First-principles data

* GaAlO3(11-20) slab in R3c, 7.3 Å film: LDA valence band maximum below the vacuum level 7.34 eV
* ScSb3Se2Te4, neutral Te-on-Se antisite (3-fold site) in a sheet, 20-atom cell: revPBE (remark: doubtful) valence band maximum below the vacuum level 4.69 eV